Simulation summary

| Formula | System | Functional | Remark | Electron affinity χ [eV] |
|---|---|---|---|---|
| tin monoselenide (SnSe) | isolated sheet, isotropic in-plane strain of +1.2% | r2SCAN | - | 3.2 |
| gallium(II) sulfide (GaS) | isolated sheet, at the lattice parameters of GaSe | PBE+D3(BJ) | - | 4.5 |
| CuF2 | sheet | r2SCAN | - | 6.4 |
| Ga2TeSe | sheet | r2SCAN+D3(BJ) | doubtful | 3.5 |